Calculated properties

r2SCAN run on AgPd3S4 [#84], neutral S interstitial (S_i), 32-atom host supercell, chemical potentials taken from the elemental phases finished: energy of formation = 1.44 eV
PBEsol run on AlN7Sc5Y [#8], neutral N vacancy (V_N) (site 1 of 7), 28-atom host supercell, chemical potentials taken from the elemental phases finished: energy of formation = 3.64 eV
WC run on In2GaP3 [Pmm2], neutral In vacancy (site 1 of 3), 24-atom cell, from the pure elements (remark: doubtful: it includes the strain energy of another functional's geometry) finished: energy of formation = 3.73 eV
HSE06 run on As4B5Ga3N4 [#8], neutral antisite Ga on the As sublattice (Ga_As) (site 3 of 4), 32-atom host supercell, chemical potentials taken from the elemental phases (remark: doubtful: it includes the strain energy of another functional's geometry) finished: energy of formation = 0.96 eV
LDA run on Cd5HgTe6 [#1], neutral Te vacancy (V_Te) (site 2 of 6), 24-atom host supercell, chemical potentials taken from the elemental phases (remark: doubtful: it includes the strain energy of another functional's geometry) finished: energy of formation = 2.43 eV
HSE06 run on Ir3W2Zn [#123], neutral antisite W on the Zn sublattice (W_Zn), 24-atom host supercell, chemical potentials taken from the elemental phases (remark: doubtful: it includes the strain energy of another functional's geometry) finished: energy of formation = 0.68 eV
PBEsol run on Ga2Al3As5 [C2], neutral Al vacancy (site 1 of 2), 40-atom cell, from the pure elements (remark: doubtful) finished: energy of formation = 3.90 eV
LDA run on Cl4ORuTl, neutral Cl vacancy (V_Cl) in a sheet, 28-atom host supercell, chemical potentials taken from the elemental phases (remark: doubtful: it includes the strain energy of another functional's geometry) finished: energy of formation = 1.95 eV
PET-OMat-S (machine-learned potential) run on CHf3N3V [#38], neutral N vacancy (Vac_N) (next to 4 Hf and 2 V), 32-atom host supercell, chemical potentials taken from the elemental phases finished: energy of formation = 2.59 eV
r2SCAN run on Cu14GeZn [#38], neutral Cu vacancy (V_Cu) (site 1 of 7), 48-atom host supercell, chemical potentials taken from the elemental phases finished: energy of formation = 1.24 eV
revTPSS run on Ge4Hf2Ta3 [#14], neutral antisite Ge on the Ta sublattice (Ge_Ta) (14-fold site), 36-atom host supercell, chemical potentials taken from the elemental phases (remark: doubtful: it includes the strain energy of another functional's geometry) finished: energy of formation = 3.51 eV
LDA run on Se4SnZr, neutral Se vacancy (V_Se) (site 1 of 3) in a sheet, 36-atom host supercell, chemical potentials taken from the elemental phases (remark: doubtful: it includes the strain energy of another functional's geometry) finished: energy of formation = 2.42 eV
optB88-vdW run on V15Pt [Pm-3m], neutral H interstitial, 32-atom cell, V-rich (remark: doubtful: it includes the strain energy of another functional's geometry) finished: energy of formation = -0.19 eV
HSE06 run on MoSeTe3W [#25], neutral Te vacancy (V_Te) (site 3 of 3), 24-atom host supercell, chemical potentials taken from the elemental phases (remark: doubtful: it includes the strain energy of another functional's geometry) finished: energy of formation = 2.78 eV
AM05 run on Hf2NbO8Ti [#65], neutral O vacancy (V_O) (next to 2 Hf and 1 Ti), 24-atom host supercell, chemical potentials taken from the elemental phases (remark: doubtful: it includes the strain energy of another functional's geometry) finished: energy of formation = 6.78 eV
AM05 run on Cl3MnNa [#148], neutral Cl vacancy (V_Cl), 30-atom host supercell, chemical potentials taken from the elemental phases (remark: doubtful: it includes the strain energy of another functional's geometry) finished: energy of formation = 3.98 eV